DFT results

Task: estimate the hybrid DFT (HSE06) result for strontium molybdenum tungsten oxide (Sr2MoWO8) in I-4.
Answer: computed band-gap energy 5.43 eV